| Crystal | Space group | Method | Remark | Formation energy per atom [eV/atom] | measured |
|---|---|---|---|---|---|
| Pb2CdSSe2 | I4mm, No. 107 | DFT-PBEsol | - | -0.50 | - |
| HgInSbSe | R3m, No. 160 | PET-OMAD-S (machine-learned potential) | - | -0.16 | - |
| ScIr2CuB2 | Cmmm, No. 65 | optB86b-vdW | doubtful: it includes the strain energy of another functional's geometry | -0.41 | - |
| TiSiO4 | Cmmm, No. 65 | DFT-r2SCAN | - | -3.04 | - |
| HfSi7 | Fm-3m | DFT-r2SCAN | - | 0.36 | - |
| Li2MgZnSb2 | P-4m2, No. 115 | DFT-r2SCAN | - | -0.56 | - |
| YCu3Ga2 | Cmmm, No. 65 | OFR2 | - | -0.41 | - |
| phase III KNO3 | - | MACE-MPA-0 (machine-learned potential) | - | -1.19 | KNO3 (orthorhombic, Pnma): formation enthalpy = -492.8 kJ/mol (298 K) |
| Pd2AuGaSn | P3m1, No. 156 | r²SCAN-L | - | -0.27 | - |
| LiMg2NTe | P4/mmm | DFT-PBEsol | - | -0.82 | - |
| Sc3N2 | R-3m, No. 166 | N12 | - | -1.41 | - |
| VMo2B2 | P4/mbm, No. 127 | DFT-PBEsol | - | -0.63 | - |
| MgTiPtPd | F-43m, No. 216 | PET-OMat-S (machine-learned potential) | - | -0.76 | - |
| Ti2VAlC2 | P3m1 | DFT-PBEsol | - | -0.77 | - |
| InSeS | P21/c | PET-MAD-S 1.6 (machine-learned potential) | - | -0.54 | - |
| GePb5C2 | R3m, No. 160 | optPBE-vdW | - | 0.77 | - |